When spinel ZnIn₂O₄ is calculated with the study of doping limits (r²SCAN, against HSE06's band edges), the n-type Fermi-level limit below EC is -0.90 eV and the p-type Fermi-level pinning energy above the valence-band maximum is 2.04 eV.

We ran the study of doping limits (r²SCAN+rVV10, against HSE06's band edges) on Sr₃GeS₄ (Pmn2₁, No. 31) and found that its n-type Fermi-level limit below EC is 1.38 eV, its p-type Fermi-level pinning energy above the valence-band maximum is 0.28 eV and its larger of the n-type and p-type doping limits is 1.38 eV.

We ran the study of doping limits (r²SCAN+rVV10, against HSE06's band edges) on AgZn₂GaSe₄ (I-42m, No. 121) and found that its n-type Fermi-level limit below EC is 0.58 eV and its p-type Fermi-level pinning energy above the valence-band maximum is 0.42 eV.

We ran the study of doping limits (r²SCAN+rVV10, against HSE06's band edges) on GeSb₄S₇ (P-3m1, No. 164) and found that its n-type Fermi-level limit below EC is 0.65 eV and its p-type Fermi-level pinning energy above the valence-band maximum is 0.68 eV.

We ran the study of doping limits (r²SCAN, against HSE06's band edges) on Ga2GeSe (I-42d) and found that its n-type Fermi-level limit below EC is 0.145 eV and its p-type Fermi-level pinning energy above the valence-band maximum is 0.14 eV.

We ran the study of doping limits (r²SCAN, against HSE06's band edges) on Sm3InS6 (Pnnm) and found that its n-type Fermi-level limit below EC is -0.44 eV and its p-type Fermi-level pinning energy above the valence-band maximum is 0.21 eV.

We ran the study of doping limits (r²SCAN, against HSE06's band edges) on LiTa₃O₈ (C2/c, No. 15) and found that its n-type Fermi-level limit below EC is 0.01 eV and its p-type Fermi-level pinning energy above the valence-band maximum is 2.14 eV.

When RbPt₂Se₃ (R-3m, No. 166) is calculated with the study of doping limits (r²SCAN+rVV10, against HSE06's band edges), the n-type Fermi-level limit below EC is -0.22 eV.

When AgPS (Pnma) is calculated with the study of doping limits (r²SCAN, against HSE06's band edges), the n-type Fermi-level limit below EC is 0.06 eV and the p-type Fermi-level pinning energy above the valence-band maximum is -0.71 eV.

We ran the study of doping limits (r²SCAN, against HSE06's band edges) on ZnP (Pbca) and found that its n-type Fermi-level limit below EC is 0.38 eV, its p-type Fermi-level pinning energy above the valence-band maximum is -0.67 eV and its minimum of the electron and hole doping limits is -0.67 eV.

When tetragonal BaCN₂ is calculated with the study of doping limits (r²SCAN, against HSE06's band edges), the n-type Fermi-level limit below EC is -0.48 eV and the p-type Fermi-level pinning energy above the valence-band maximum is 1.58 eV.

When Ga₂Te₃ (Imm2, No. 44) is calculated with the study of doping limits (r²SCAN+rVV10, against HSE06's band edges), the n-type Fermi-level limit below EC is 0.285 eV and the p-type Fermi-level pinning energy above the valence-band maximum is -0.54 eV.

When Cs₂Te (Pnma, No. 62) is calculated with the study of doping limits (r²SCAN, against HSE06's band edges), the n-type Fermi-level limit below EC is -0.58 eV and the p-type Fermi-level pinning energy above the valence-band maximum is 0.10 eV.

We ran the study of doping limits (r²SCAN, against HSE06's band edges) on alpha-NdB₃O₆ and found that its n-type Fermi-level limit below EC is 2.31 eV and its p-type Fermi-level pinning energy above the valence-band maximum is 1.21 eV.

We ran the study of doping limits (r²SCAN+rVV10, against HSE06's band edges) on CuCd₂GaTe₄ (I-42m, No. 121) and found that its n-type Fermi-level limit below EC is 0.511 eV and its p-type Fermi-level pinning energy above the valence-band maximum is 0.19 eV.

When YInS₃ (P2₁/m, No. 11) is calculated with the study of doping limits (r²SCAN, against HSE06's band edges), the n-type Fermi-level limit below EC is 0.118 eV and the p-type Fermi-level pinning energy above the valence-band maximum is 1.12 eV.

When Ti₂Sn₃O₁₀ (Cmm2, No. 35) is calculated with the study of doping limits (r²SCAN, against HSE06's band edges), the n-type Fermi-level limit below EC is -0.126 eV and the p-type Fermi-level pinning energy above the valence-band maximum is 1.43 eV.

We ran the study of doping limits (r²SCAN, against HSE06's band edges) on Ba₂CdTe₃ (Pnma, No. 62) and found that its n-type Fermi-level limit below EC is 0.33 eV and its p-type Fermi-level pinning energy above the valence-band maximum is -0.26 eV.

When TbSnO₃Cl (C2/m, No. 12) is calculated with the study of doping limits (r²SCAN, against HSE06's band edges), the n-type Fermi-level limit below EC is 0.50 eV and the p-type Fermi-level pinning energy above the valence-band maximum is 1.24 eV.

When HgCd₃Se₄ (P-43m, No. 215) is calculated with the study of doping limits (r²SCAN+rVV10, against HSE06's band edges), the n-type Fermi-level limit below EC is -0.57 eV, the p-type Fermi-level pinning energy above the valence-band maximum is -0.10 eV and the minimum of the electron and hole doping limits is -0.57 eV.

When Ag₂InAlTe₂Se₂ (C2, No. 5) is calculated with the study of doping limits (r²SCAN+rVV10, against HSE06's band edges), the n-type Fermi-level limit below EC is 0.43 eV and the p-type Fermi-level pinning energy above the valence-band maximum is 0.16 eV.

When Er₂MgTe₄ (Fd-3m, No. 227) is calculated with the study of doping limits (r²SCAN+rVV10, against HSE06's band edges), the n-type Fermi-level limit below EC is -0.74 eV, the p-type Fermi-level pinning energy above the valence-band maximum is -0.08 eV and the larger of the n-type and p-type doping limits is -0.08 eV.

We ran the study of doping limits (r²SCAN, against HSE06's band edges) on chalcopyrite MgSnAs₂ (I-42d, No. 122) and found that its n-type Fermi-level limit below EC is -0.32 eV, its p-type Fermi-level pinning energy above the valence-band maximum is 0.36 eV and its minimum of the electron and hole doping limits is -0.32 eV.

When BaMgO₂ (P3₁21, No. 152) is calculated with the study of doping limits (r²SCAN, against HSE06's band edges), the n-type Fermi-level limit below EC is -0.11 eV and the p-type Fermi-level pinning energy above the valence-band maximum is 0.42 eV.